First-principles data

Formula & Symmetry & Case & Theory & Remark & Result \\
\hline
Ge2SnN4 & I-42d & - & DFT (PBEsol) & doubtful & hole conductivity effective mass (directional harmonic mean) 2.008 m₀ \\
Al8As4In2P5Sb & Cm & - & r2SCAN meta-GGA & - & hole conductivity effective mass (directional harmonic mean) 0.366 m₀; ΔH_mix relative to In2Al8P5Sb5 (Cm) and In2Al8P5As5 (Cm) 6.366 meV/atom \\
AsPRu & Pmn21 & - & DFT-LDA & - & hole conductivity effective mass (directional harmonic mean) 0.888 m₀ \\
Sb4SeTe5 & Cm & - & GLLB-SC & - & hole conductivity effective mass (directional harmonic mean) 0.241 m₀ \\
SSe3Sr4 & Pm-3m & - & DFT (PBE) & - & hole conductivity effective mass (directional harmonic mean) 0.448 m₀; G_VRH 28.33 GPa; isotropic Young's modulus in the Voigt–Reuss–Hill (VRH) scheme 69.68 GPa; frequency of the highest optical mode at Γ in the computed cell 158.3 cm⁻¹; ΔH_mix relative to SrS (Fm-3m) and SrSe (Fm-3m) 10.37 meV/atom; Poisson's ratio (Hill) 0.230 \\
Cd2InGa3S8 & C2 & - & r2SCAN+D3(BJ) & - & hole conductivity effective mass (directional harmonic mean) 0.622 m₀ \\
Br3H2KO & Pc & - & DFT (PBEsol) & doubtful & hole conductivity effective mass (directional harmonic mean) 1.964 m₀ \\
BN & P-6m2 & freestanding sheet, 4 layers thick & DFT-LDA & - & hole conductivity effective mass (directional harmonic mean) 0.896 m₀ \\
AlF3 & Pm-3m & - & DFT (PBEsol) & doubtful & hole conductivity effective mass (directional harmonic mean) 2.224 m₀ \\
orthorhombic GeS & Pnma & freestanding sheet, 2 layers thick & GLLB-SC & - & hole conductivity effective mass (directional harmonic mean) 0.446 m₀ \\
Cs2Na2O4Si & P-1 & - & DFT (PBE) & doubtful & hole conductivity effective mass (directional harmonic mean) 7.672 m₀ \\
CdMoO6Te & P-421m & freestanding sheet, 2 layers thick & r2SCAN meta-GGA & - & hole conductivity effective mass (directional harmonic mean) 5.968 m₀ \\
BaCaHfO6Zr & I-4 & - & r2SCAN meta-GGA & doubtful & hole conductivity effective mass (directional harmonic mean) 1.370 m₀ \\
HfO6Sr2Ti & I4/m & - & DFT (PBEsol) & - & hole conductivity effective mass (directional harmonic mean) 2.031 m₀; G_VRH 86.37 GPa; isotropic Young's modulus in the Voigt–Reuss–Hill (VRH) scheme 222.1 GPa; C11 286.9 GPa; C12 96.80 GPa \\
xenotime YPO4 & I41/amd & - & TPSS & - & hole conductivity effective mass (directional harmonic mean) 2.843 m₀ \\
Al3As2Ga2P3 & Cm & - & DFT (PBE) & - & hole conductivity effective mass (directional harmonic mean) 0.245 m₀ \\